FeGeOS (Pca2₁) by r2SCAN meta-GGA → phonon free energy F_ph(50 K) 42 meV per atom, phonon free energy F_ph(100 K) 39 meV per atom, phonon free energy F_ph(200 K) 22 meV per atom, phonon free energy F_ph(298 K) -4 meV per atom, phonon free energy F_ph(600 K) -124 meV per atom, phonon free energy F_ph(1000 K) -342 meV per atom